formula  symmetry  case  functional  half the trace of the surface stress tensor (tensile positive) [N/m]
tetragonal Ru2Sr3O7(001)  I4/mmm  terminated by O over Sr  r²SCAN  1.2